Computed values

KBaGdWO6 (F-43m)
functional: DFT (r2SCAN)
effective DOS Nv (T = 300 K): 7.1e+20 cm^-3
splitting between the top valence band and the next same-spin band: 0.00 eV
ΔE to VB top of opposite spin: 0.01 eV

Na2FeSnS4 (I-4)
functional: r²SCAN+rVV10
effective DOS Nv (T = 300 K): 2e+20 cm^-3
splitting between the top valence band and the next same-spin band: 1.99 eV
ΔE to VB top of opposite spin: 0.76 eV

La2NiRuO6 (R-3)
functional: r²SCAN+U
effective DOS Nv (T = 300 K): 7.6e+20 cm^-3
splitting between the top valence band and the next same-spin band: 1.42 eV
ΔE to VB top of opposite spin: 0.42 eV

NaYbAs2O7 (C2)
functional: DFT (r2SCAN)
effective DOS Nv (T = 300 K): 5.6e+20 cm^-3
splitting between the top valence band and the next same-spin band: 0.02 eV
ΔE to VB top of opposite spin: 0.56 eV